Simulation summary

compound & symmetry & theory & remark & energy of mixing from BaMgAuSi2 and BaMgAuGe2 in the I-4m2 structure [meV/atom] \\
\hline
ordered BaMgAuSi$_{0.5}$Ge$_{1.5}$ & C2 & DFT (LDA) & doubtful: it includes the strain energy of another functional's geometry & -1.566 \\
ordered BaMgAuSi$_{1.5}$Ge$_{0.5}$ & C2 & DFT (LDA) & doubtful: it includes the strain energy of another functional's geometry & -1.148 \\